Simulation summary

DFT (PBEsol) predicts that Zn2Cd2O3S (P4/mmm) has an atomic volume of 13.2 Å³/atom. DFT-LDA predicts that Sn2Ge3Se4Te (I4mm) has a cell length a of 4.074 Å, a unit cell dimension c of 29.04 Å, a density ρ of 6.193 g/cm^3 and an avg. NN distance rNN of 2.720 Å. DFT (PBEsol) predicts that Co8SiGe3 (P-6m2) (remark: doubtful: it includes the strain energy of another functional's geometry) has a formation enthalpy of -0.18 eV atom⁻¹. B3LYP predicts that monazite-type BiPO4 (P21/c) has a theoretical minimum direct band gap of 5.834 eV.